Simulation summary

Within optB88-vdW//rev-vdW-DF2, CH3O adlayer on the Rh(100) surface (1.16 nm² of surface per periodic cell) is found to have a mean formation energy per adsorbate (0.9 per nm², against CH4(g), H2O(g) and H2(g)) of 0.57 eV, a mean formation energy per adsorbate (2.6 per nm², against CH4(g), H2O(g) and H2(g)) of 0.58 eV, a mean formation energy per adsorbate (4.3 per nm², against CH4(g), H2O(g) and H2(g)) of 0.59 eV, a mean formation energy per adsorbate (6.0 per nm², against CH4(g), H2O(g) and H2(g)) of 0.59 eV, a mean formation energy per adsorbate (6.9 per nm², against CH4(g), H2O(g) and H2(g)) of 0.59 eV and a mean formation energy per adsorbate (7.7 per nm², against CH4(g), H2O(g) and H2(g)) of 0.69 eV.
Within optB88-vdW//rev-vdW-DF2, an Al/Cu-terminated η2-CuAl(001) slab (axes b < c < a) with adsorbed CH3O (1.23 nm² of surface per periodic cell) (remark: not checked against measurements) is found to have a mean formation energy per adsorbate (0.8 per nm², against CH4(g), H2O(g) and H2(g)) of -0.58 eV.
Within optB88-vdW//rev-vdW-DF2, an overlayer of CH2CHCH2 on Al-terminated Ni2Al3(10-11) (1.21 nm² of surface per periodic cell) (remark: not checked against measurements) is found to have a mean formation energy per adsorbate (6.6 per nm², against CH4(g) and H2(g)) of 2.76 eV and a mean formation energy per adsorbate (7.4 per nm², against CH4(g) and H2(g)) of 2.92 eV.
Within optB88-vdW//rev-vdW-DF2, CH3O adsorbed on the θ-phase CuAl2 (101) surface, Al/Cu-terminated (1.41 nm² of surface per periodic cell) (remark: not checked against measurements) is found to have a mean formation energy per adsorbate (0.7 per nm², against CH4(g), H2O(g) and H2(g)) of -0.28 eV and a mean formation energy per adsorbate (7.1 per nm², against CH4(g), H2O(g) and H2(g)) of -0.31 eV.
layer of F adatoms on the (110) surface of RuAl with mixed Al-Ru termination (1.01 nm² of surface per periodic cell) was studied in optB88-vdW//rev-vdW-DF2 (remark: not checked against measurements; at best metastable in rev-vdW-DF2), where its mean formation energy per adsorbate (11.8 per nm², against F2(g)) equals -3.57 eV.
an adlayer of PtCp on Pt(111) (1.69 nm² of surface per periodic cell) was studied in rev-vdW-DF2 (remark: not checked against measurements), where its mean formation energy per adsorbate (0.6 per nm², against Pt(s), CH4(g) and H2(g)) equals 5.01 eV, its mean formation energy per adsorbate (1.2 per nm², against Pt(s), CH4(g) and H2(g)) equals 5.13 eV, its mean formation energy per adsorbate (2.4 per nm², against Pt(s), CH4(g) and H2(g)) equals 5.17 eV, its mean formation energy per adsorbate (3.5 per nm², against Pt(s), CH4(g) and H2(g)) equals 5.38 eV, its mean formation energy per adsorbate (4.1 per nm², against Pt(s), CH4(g) and H2(g)) equals 5.51 eV and its mean formation energy per adsorbate (4.7 per nm², against Pt(s), CH4(g) and H2(g)) equals 5.65 eV.
Within RPBE//rev-vdW-DF2, an adlayer of CN on the Al-terminated (110) facet of ZrAl3 in the D0₂₃ structure (1.47 nm² of surface per periodic cell) (remark: not checked against measurements; the surface itself rearranges; may be far too high, as forms that rebuild the surface were set aside) is found to have a mean formation energy per adsorbate (9.5 per nm², against CH4(g), NH3(g) and H2(g)) of 2.85 eV.
NH adlayer on the Ir(100) surface (1.19 nm² of surface per periodic cell) was studied in r²SCAN+rVV10//rev-vdW-DF2, where its mean formation energy per adsorbate (13.4 per nm², against NH3(g) and H2(g)) equals 0.45 eV.